Computed values

According to r2SCAN meta-GGA, Ag₂CdSiTeS₃ [Cm, #8] has a κ_ph,a (300 K, r2SCAN BTE) of 0.67 W m-1 K-1, a lattice contribution to the thermal conductivity along b at 300 K (Boltzmann transport, r2SCAN meta-GGA) of 0.58 W m-1 K-1, a phonon thermal conductivity along the c axis at 300 K from r2SCAN Boltzmann transport calculations of 0.60 W m-1 K-1, a phonon mean free path at which the normalized cumulative κ_L reaches 0.5 (BTE with r2SCAN, T = 300 K) of 22.5 nm, an average lattice thermal conductivity κ_L at 300 K without isotope scattering (Boltzmann transport equation, r2SCAN) of 0.60 W m-1 K-1 and a four-phonon contribution to the total scattering rate of heat-carrying phonons at 300 K (BTE, r2SCAN) of 30.5 %.
According to r²SCAN+rVV10, RuAsP [P2/m, #10] has a κ_ph,a (300 K, r2SCAN BTE) of 29.23 W m-1 K-1, a lattice contribution to the thermal conductivity along b at 300 K (Boltzmann transport, r2SCAN meta-GGA) of 31.15 W m-1 K-1, a phonon thermal conductivity along the c axis at 300 K from r2SCAN Boltzmann transport calculations of 29.77 W m-1 K-1, a phonon mean free path at which the normalized cumulative κ_L reaches 0.5 (BTE with r2SCAN, T = 300 K) of 74.5 nm, an average lattice thermal conductivity κ_L at 300 K without isotope scattering (Boltzmann transport equation, r2SCAN) of 31.77 W m-1 K-1 and a four-phonon contribution to the total scattering rate of heat-carrying phonons at 300 K (BTE, r2SCAN) of 3.0 %.
At the r²SCAN+rVV10 level, FeSbSe [P21/c] shows a κ_ph,a (300 K, r2SCAN BTE) of 17.74 W m-1 K-1, a lattice contribution to the thermal conductivity along b at 300 K (Boltzmann transport, r2SCAN meta-GGA) of 16.74 W m-1 K-1, a phonon thermal conductivity along the c axis at 300 K from r2SCAN Boltzmann transport calculations of 17.72 W m-1 K-1, a phonon mean free path at which the normalized cumulative κ_L reaches 0.5 (BTE with r2SCAN, T = 300 K) of 97.8 nm, an average lattice thermal conductivity κ_L at 300 K without isotope scattering (Boltzmann transport equation, r2SCAN) of 17.95 W m-1 K-1 and a four-phonon contribution to the total scattering rate of heat-carrying phonons at 300 K (BTE, r2SCAN) of 1.8 %.
According to r2SCAN meta-GGA, CdBeSe₂ [Pna2₁, #33] has a κ_ph,a (300 K, r2SCAN BTE) of 6.07 W m-1 K-1, a lattice contribution to the thermal conductivity along b at 300 K (Boltzmann transport, r2SCAN meta-GGA) of 7.06 W m-1 K-1, a phonon thermal conductivity along the c axis at 300 K from r2SCAN Boltzmann transport calculations of 6.69 W m-1 K-1, a phonon mean free path at which the normalized cumulative κ_L reaches 0.5 (BTE with r2SCAN, T = 300 K) of 241.0 nm, an average lattice thermal conductivity κ_L at 300 K without isotope scattering (Boltzmann transport equation, r2SCAN) of 6.75 W m-1 K-1 and a four-phonon contribution to the total scattering rate of heat-carrying phonons at 300 K (BTE, r2SCAN) of 10.0 %.
At the r2SCAN meta-GGA level, CaCuAs [P6₃/mmc, #194] shows a κ_ph,a (300 K, r2SCAN BTE) of 6.53 W m-1 K-1, a lattice contribution to the thermal conductivity along b at 300 K (Boltzmann transport, r2SCAN meta-GGA) of 6.53 W m-1 K-1, a phonon thermal conductivity along the c axis at 300 K from r2SCAN Boltzmann transport calculations of 3.45 W m-1 K-1, a phonon mean free path at which the normalized cumulative κ_L reaches 0.5 (BTE with r2SCAN, T = 300 K) of 24.3 nm, an average lattice thermal conductivity κ_L at 300 K without isotope scattering (Boltzmann transport equation, r2SCAN) of 5.58 W m-1 K-1 and a four-phonon contribution to the total scattering rate of heat-carrying phonons at 300 K (BTE, r2SCAN) of 8.5 %.
At the r2SCAN meta-GGA level, Cu₄MnS₄ [I4̄2m, #121] (remark: without scattering by electrons or spins; metallic, and in good metals electrons carry most of the heat; the lattice part leaves out scattering by electrons, so may be too high) shows a κ_ph,a (300 K, r2SCAN BTE) of 5.68 W m-1 K-1, a lattice contribution to the thermal conductivity along b at 300 K (Boltzmann transport, r2SCAN meta-GGA) of 5.68 W m-1 K-1, a phonon thermal conductivity along the c axis at 300 K from r2SCAN Boltzmann transport calculations of 5.18 W m-1 K-1, an average lattice thermal conductivity κ_L at 300 K without isotope scattering (Boltzmann transport equation, r2SCAN) of 5.54 W m-1 K-1 and a maximum directional lattice thermal conductivity at 300 K from the Boltzmann transport equation with r2SCAN of 5.68 W m-1 K-1.
According to r²SCAN+rVV10, AgZnGaSe₃ [Cm, #8] has a κ_ph,a (300 K, r2SCAN BTE) of 1.65 W m-1 K-1, a lattice contribution to the thermal conductivity along b at 300 K (Boltzmann transport, r2SCAN meta-GGA) of 2.34 W m-1 K-1, a phonon thermal conductivity along the c axis at 300 K from r2SCAN Boltzmann transport calculations of 1.47 W m-1 K-1, a phonon mean free path at which the normalized cumulative κ_L reaches 0.5 (BTE with r2SCAN, T = 300 K) of 19.3 nm, an average lattice thermal conductivity κ_L at 300 K without isotope scattering (Boltzmann transport equation, r2SCAN) of 1.86 W m-1 K-1 and a four-phonon contribution to the total scattering rate of heat-carrying phonons at 300 K (BTE, r2SCAN) of 34.0 %.
At the r²SCAN+rVV10 level, RhTe₆Br₃ [R3̄c, #167] shows a κ_ph,a (300 K, r2SCAN BTE) of 0.47 W m-1 K-1, a lattice contribution to the thermal conductivity along b at 300 K (Boltzmann transport, r2SCAN meta-GGA) of 0.47 W m-1 K-1, a phonon thermal conductivity along the c axis at 300 K from r2SCAN Boltzmann transport calculations of 2.00 W m-1 K-1, a phonon mean free path at which the normalized cumulative κ_L reaches 0.5 (BTE with r2SCAN, T = 300 K) of 12.8 nm, an average lattice thermal conductivity κ_L at 300 K without isotope scattering (Boltzmann transport equation, r2SCAN) of 0.99 W m-1 K-1 and a four-phonon contribution to the total scattering rate of heat-carrying phonons at 300 K (BTE, r2SCAN) of 18.0 %.